Ta at the Σ5 (310)[001] symmetric tilt grain boundary in bcc W, W-site substitution, solute areal density 1.26 nm⁻² | PBEsol + Landauer transport (remark: the same calculation in r2SCAN missed its lab check on pure metals' clean boundaries; may not be converged) | change in specific resistance relative to the clean grain boundary 0.040 fΩ m² | area-normalized resistance 1.07 fΩ m² | average electron reflection coefficient 50.5 % | Landauer conductance per unit area 0.4713 ×10¹⁵ S/m²